{"compound": "Sr-doped m-HfO2 (P21/c), 3.12 cat% Sr, with 1.56% compensating O vacancies", "system": "film constrained in plane to the (001) net of the polar phase, biaxially strained by +2%, own lowest-energy orientation, alloy modeled by one Hf31SrO63 SQS", "method": "r2SCAN+rVV10", "mean atomic charge of Sr from Bader analysis [e]": 1.59, "mean atomic charge of Hf from Bader analysis [e]": 2.72, "mean atomic charge of O from Bader analysis [e]": -1.36}
{"compound": "antipolar orthorhombic (Pbca) ZrO2 doped with 3.12 cat.% Sr, charge-compensated by oxygen vacancies on 1.56% of the O sites", "system": "film constrained in plane to the (001) net of the polar phase, biaxially strained by +3%, own lowest-energy orientation, alloy modeled by one Zr31SrO63 SQS", "method": "r2SCAN+rVV10", "mean atomic charge of Sr from Bader analysis [e]": 1.61, "mean atomic charge of Zr from Bader analysis [e]": 2.68, "mean atomic charge of O from Bader analysis [e]": -1.35}